Simulation summary

gaseous SiCl2, name: silicon dichloride by ωB97X-D3(BJ) → E_ZPE 0.079 eV
single Ru adatom at an A step (with a square microfacet), with Ti in every third site of its edge, of Ru(0001) by transition-state theory on r²SCAN+rVV10 with PBEsol's prefactor (remark: this method missed its lab check on barriers; the adatom is metastable, as it's lower once it enters or rearranges the surface; the slab's magnetism may be an artefact; the added element's arrangement is assumed) → terrace diffusion hop rate per path at 25 °C 1500 s⁻¹, terrace diffusion hop rate per path at 100 °C 120000 s⁻¹, terrace diffusion hop rate per path at 250 °C 1.6e+07 s⁻¹, terrace diffusion hop rate per path at 400 °C 2.4e+08 s⁻¹
diamond-cubic Ge (space group Fd-3m), N on Ge's site, at the measured lattice, charge 0, spin 1/2, about C3v symmetry, nucleus: N with 4 Ge at 2.10 to 2.13 Å, part of the defect, 2.12 Å from the atom with the most spin by DD-PBE0 on HSE06 geometries (remark: probably depends on the cell's size; sensitive to the k-mesh) → isotropic hyperfine parameter A_iso of ¹⁴N 154 MHz, dipolar hyperfine coupling T of ¹⁴N (A∥ = A_iso + 2T) 0.47 MHz, ¹⁴N quadrupole coupling constant e²qQ/h 0.21 MHz, Voronoi spin population of the atom 0.070 electrons
amorphous gallium-zinc oxide (5:1 Ga:Zn), O atom (bonded to 3 Ga; 3.05 Å from the defect) (the higher in shift of 2 such) at an O vacancy holding one H (charge +1; as H on metal; the missing O was bonded to 2 Ga and 2 Zn; nearest metals Ga at 1.9 Å, Zn at 2.0 Å, Zn at 2.3 Å, Ga at 2.4 Å and Ga at 3.2 Å) by r2SCAN meta-GGA (remark: not checked against measurements; a learned potential made the glass; without the cell's charged background, about 0.2 eV higher per unit of positive charge; with the core hole its sign may differ) → O 1s binding energy shift without final-state effects, relative to the O average in the defect-free film 0.79 eV, initial-state O 1s core-level binding energy shift relative to the same atom in the defect-free structure 0.31 eV
non-crystalline In2O3, O atom (bonded to 4 In; 2.68 Å from the defect) at an O vacancy holding one H (charge +1; as H on metal; the missing O was bonded to 4 In; nearest metals In at 1.9 Å, In at 2.2 Å, In at 2.3 Å, In at 2.5 Å and In at 3.7 Å) by r2SCAN meta-GGA (remark: such values missed their lab check; a learned potential made the glass) → ¹⁷O quadrupolar coupling constant C_Q 3.08 MHz, η_Q 0.40
Zn + Sn system (two neutral atoms in free space), unrestricted formalism, lowest electronic state obtained by scalar-relativistic r²SCAN → expectation value of S² at a separation of 0.7 Å 0.00, expectation value of S² at a separation of 0.8 Å 0.00, expectation value of S² at a separation of 0.9 Å 0.00, expectation value of S² at a separation of 1 Å 2.01, expectation value of S² at a separation of 1.1 Å 2.01, expectation value of S² at a separation of 1.2 Å 2.01
Ge in place of one Co atom 0.2 Å below the Al/Co-terminated CoAl(110) surface by rev-vdW-DF2 (remark: this method missed its lab check on pure metals) → Ge_Co defect formation energy (μ_Ge from solid Ge, μ_Co from ferromagnetic bulk Co) 0.16 eV, solute segregation energy (zero at the corresponding site 4.1 Å deep, negative where this site is more stable) -2.54 eV
c-BN, P_{i} center, charge state +1 by r2SCAN meta-GGA → P–N distance to the 2 nearest N neighbors 1.68 Å, spring constant along the P–N axis for each of the 2 nearest N atoms 17.8 eV/Å², separation between phosphorus and its 3rd closest neighbouring nitrogen atom 1.76 Å, k_stretch(P–N) for the 3rd nearest N 10.0 eV/Å², d(P–N) for the 4th nearest N atom 1.88 Å, bond-stretching force constant k between P and its 4th closest N atom 0.6 eV/Å²
β-Si3N4, As_{N} center, charge -3, spin 1/2, on the N site with 3 Si at a mean 1.74 Å, about C1 symmetry, nucleus: Si with 4 N at 1.71 to 1.75 Å, 3.44 Å from the atom with the most spin by DD-PBE0 on HSE06 geometries (remark: this charge is never the stable one) → Voronoi spin population of the atom 0.007 electrons
FeB-type TiSi (space group Pnma), r2SCAN structure, axes b < c < a by HSE06 hybrid DFT → Sharvin conductance per unit area through the (111) plane 0.220 ×10¹⁵ S/m²
4H-SiC (space group P6_3mc), B_{C}-N_{C} associate, global-minimum configuration found for each charge state by HSE06 hybrid DFT (remark: not checked against measurements) → lowest eigenvalue of the elastic dipole tensor in charge state 0 (positive for lattice expansion) 2.5 eV, P_2 (q = 0), elastic dipole tensor eigenvalue with P_1 ≤ P_2 ≤ P_3 (positive for expansion) 3.2 eV, highest principal component of the elastic dipole tensor, P_max (charge state 0, positive for expansion of the host) 3.6 eV
antipolar orthorhombic Pbca Hf0.5Zr0.5O2 with a cerium cation fraction of 9.38%, σ = 0, single SQS configuration, Zr15Hf14Ce3O64 by DFT-LDA (remark: not checked against measurements) → relative energy (polar Pca2_1 phase = 0) -9.8 meV per formula unit
O4 Si1 Zr1 (space group I4_1/amd), V_{Si} center, global-minimum configuration found for each charge state by HSEsol (remark: not checked against measurements) → relaxation volume in charge state -4 with the Fermi level at the valence band maximum 13.8 Å³, V_rel (q = -4, E_F = CBM) -2.4 Å³, strain derivative of the defect formation energy, dE_f/dε, for biaxial tension in the (001) plane, q = -4, E_F at the VBM -175 meV/%, first derivative of the defect formation energy with respect to tensile strain, [100] uniaxial stress, q = -4, Fermi level pinned at the top of the valence band -83 meV/%
formation of cyclo[CCHCHCCHCH]* and H* from cyclo[CCHCHCHCHCH]* on the W(110) facet by RPBE//rev-vdW-DF2 (remark: not checked against measurements) → reaction energy with each species adsorbed separately -0.05 eV
pristine Cu(111), Cl atom (bonded to Mo, and to 2 Cu of the surface; one of 2 alike) of intact adsorbed MoCl5, surface concentration Γ = 1.14 nm⁻² by r²SCAN ΔSCF on r²SCAN+rVV10 geometries (remark: its lab check passed, but had no case like this; may include a change of magnetic state) → Cl 2p3/2 core-level binding energy relative to E_F (calibrated against one experimental peak) 198.45 eV
an isolated pair of neutral C and Re atoms, lowest electronic state found, classical scattering by the repulsive part of the potential, by centre-of-mass energy by scalar-relativistic CCSD(T) (remark: not checked against measurements) → diffusion cross-section Q⁽¹⁾ at E = 100 eV 2.59 Å², diffusion cross-section Q⁽¹⁾ at E = 300 eV 1.59 Å², diffusion cross-section Q⁽¹⁾ at E = 1000 eV 0.794 Å², diffusion cross-section Q⁽¹⁾ at E = 3000 eV 0.372 Å²
gas-phase dissociative ionization e⁻ + BMe(PH3) → B(PH3)⁺ + CH3 + 2 e⁻ by r²SCAN-D4//ωB97X-D3(BJ) (remark: not checked against measurements; a ground state's spin is unsure) → thermochemical threshold E_th(0 K) 10.99 eV
amorphous In-Ga-Zn oxide (In:Ga:Zn = 5:1:3), Zn atom (bonded to 4 O; 3.42 Å from the defect) at an O vacancy holding one H (charge +1; as H on metal; the missing O was bonded to 2 In, 1 Ga and 1 Zn; nearest metals Ga at 2.0 Å, In at 2.3 Å, In at 2.5 Å, Zn at 2.5 Å and In at 3.4 Å) by r2SCAN meta-GGA (remark: such values missed their lab check; a learned potential made the glass) → C_Q(⁶⁷Zn) -16.4 MHz, η_Q 0.69
hydrogenated amorphous silicon carbonitride (SiCN:H) with 39% H (modelled as Si36N22C28H54), one HCl molecule, at one cell's lowest site, centred 2.37 Å from the nearest atom of the undisturbed glass, closest contact H to N 2.00 Å by r²SCAN+rVV10 (remark: not checked against measurements; the glass is a bond-switching model; for the intact gas, which may also react with the glass) → gas insertion energy E_ins (w.r.t. the free gas, negative for binding) -0.38 eV, solution-energy zero-point correction ΔE_ZPE 0.06 eV
YAl (space group Pm-3m), r2SCAN structure by HSE06 + Boltzmann transport with a constant mean free path (remark: the same calculation in r2SCAN missed its lab check) → 1/(e·abs(mean R_H)) at 295 K 1.43 ×10²² cm⁻³, Hall mobility per nm of mean free path at 295 K 1.92 cm2/V·s
cyclo[CCH2CH2CH(O)CHCH2CH2CH](ads) + O(ads) → cyclo[CCH(O)CH2CH2CCHCH2CH2](ads) + OH(ads) on Rh(111) by RPBE//rev-vdW-DF2 → E_TS − E_IS, with the reactants adsorbed separately as the initial state 1.22 eV
amorphous indium gallium zinc oxide with an atomic ratio of In:Ga:Zn = 1:3:6, Zn atom (bonded to 4 O at 1.96 to 2.03 Å), sample 3, generated by quenching, no defect introduced by r2SCAN meta-GGA (remark: such values missed their lab check; a learned potential made the glass) → C_Q(⁶⁷Zn) 19.3 MHz, η_Q 0.82
gaseous [ZnCl2]2, name: zinc dichloride dimer by r²SCAN-D4//ωB97X-D3(BJ) (remark: this method's mean absolute error is over its lab check's limit) → vertical ionization potential 10.29 eV
clean RuAl(110), Si atom (in Cl2Si; bonded to 2 Cl, and to 2 Ru of the surface) of reacted Si2Cl6 (split into Cl3Si2 (on Ru) and 3 × Cl (on Al and Ru)), surface concentration Γ = 1.00 nm⁻² by RPBE ΔSCF on r²SCAN+rVV10 geometries (remark: its lab check passed, but had no case like this; other products may be lower) → Si 2p3/2 core-level binding energy relative to E_F (calibrated against one experimental peak) 100.67 eV